{"formula": "clean (100)-oriented TiN surface", "case": "reaction thiophene → C4H4S* (with its ring open), supercell area of 1.16 nm²", "xc": "RPBE//r²SCAN+rVV10", "remark": "not checked against measurements", "reaction energy from the separated reactants to the adsorbed products [eV]": 0.69}
{"formula": "NCH₂CHN* → NCHCHN* + H* on Al/Ni-terminated NiAl(110)", "xc": "rev-vdW-DF2", "remark": "not checked against measurements", "reaction energy E_rxn, non-interacting separate adsorbates [eV]": -0.08}
{"formula": "the reaction Al(CH3)Cl2* → Al(CH3)Cl* + Cl* on Rh(111)", "xc": "rev-vdW-DF2", "remark": "this method puts whole depositions too far uphill", "reaction energy E_rxn, non-interacting separate adsorbates [eV]": -0.21}
{"formula": "*BHN(C(CH₃)(NCH₃))(CH₃) → *Me-amd + *BH over Ir(111)", "case": "Me-amd: N,N'-dimethylacetamidinate", "xc": "RPBE//rev-vdW-DF2", "remark": "not checked against measurements", "reaction energy E_rxn, non-interacting separate adsorbates [eV]": -0.38}